MACE-MPA-0 (machine-learned potential) gives Ba2LaTaO6 (barium lanthanum tantalum oxide) (R-3, rhombohedral) (+0.8% uniaxial strain parallel to [1-100]) (remark: doubtful: the cells may differ in a second way, such as a distortion that only some of them made, so their differences needn't come from the stated change) an E_strained − E_unstrained of -0.403 meV/atom and a σ_uniaxial (tensile > 0) of 0.641 GPa.